First-principles data

ordered In0.8Ga0.2P in #82 | DFT-PBEsol (remark: without LO-TO splitting) | ω_max(Γ) 351 cm^-1
Zr3Co2PtAl3 in #189 | DFT-PBEsol (remark: without LO-TO splitting) | ω_max(Γ) 369 cm^-1
AgSn2As3 in #9 | DFT-PBEsol (remark: without LO-TO splitting) | ω_max(Γ) 223 cm^-1
V3Mo3Sb2 in #155 | PET-OMAD-S (machine-learned potential) (remark: without LO-TO splitting) | ω_max(Γ) 268 cm^-1